Task: estimate the DFT (r2SCAN) result for a Zn atom (neighbours O at 1.99, 2.05 and 2.06 Å; H at 1.60 Å; nearest metal Zn at 2.70 Å; 1.6 Å from the defect) at an O vacancy holding two H (charge 0; as two H on metals; the missing O was bonded to 2 In and 2 Zn; nearest metals In at 2.2 Å, In at 2.2 Å, Zn at 2.4 Å, Zn at 3.1 Å and Zn at 3.1 Å) in a-In–Ga–Zn–O with cation ratio In:Ga:Zn = 2:1:3 (remark: not checked against measurements; a learned potential made the glass; with the core hole its sign may differ).
Answer: initial-state chemical shift of the Zn 1s binding energy from its mean in the defect-free film 0.53 eV and Zn 1s BE shift (initial state only, same atom, defective minus pristine) 0.21 eV

Task: estimate the PBEsol on HSE06 geometries result for the magnesium-magnesium pair (Mg_Si–Mg_Si) in 4H-carborundum (4H polytype, charge 0, spin 2, on the hexagonal site of Si and the quasi-cubic site of Si, about C1 symmetry, nucleus: Mg with 4 C at 2.05 to 2.15 Å, part of the defect, 2.09 Å from the atom with the most spin) (remark: a state with opposed spins is lower; the ground state is unsure).
Answer: ²⁵Mg nuclear quadrupole coupling constant -10.1 MHz and atomic spin population (Voronoi partitioning) 0.079 electrons